Calculated properties

BaEuCu₂Se₂F₂ (P4mm) (1/1 superlattice) was studied in SevenNet-0 (machine-learned potential), where its bulk modulus equals 59 GPa.

Within SevenNet-l3i5 (machine-learned potential), YLa₃O (Pm-3m) is found to have a bulk modulus of 54 GPa.

ZrTaV₄ (Pmma) (2/2 superlattice) was studied in HSE (remark: doubtful: this method may have relaxed the cell to another structure than the given one), where its bulk modulus equals 176 GPa.

YScN₂ (P4/mmm) (3/3 superlattice) was studied in GGA-PBEsol, where its bulk modulus equals 184 GPa.

In₂NbVO₈ (C2/m) (2/2 superlattice) was studied in PET-OMAD-S (machine-learned potential), where its bulk modulus equals 73 GPa.

MgZnO₂ (P3m1) (2/2 superlattice) was studied in HSE, where its bulk modulus equals 135 GPa.

Within SevenNet-0 (machine-learned potential), NbTaGa (P6₃/mmc) is found to have a bulk modulus of 167 GPa.

Within SevenNet-0 (machine-learned potential), InN (F-43m) is found to have a bulk modulus of 116 GPa. In the lab, InN (wurtzite, P63mc) shows a bulk modulus of 125 GPa (X-ray diffraction).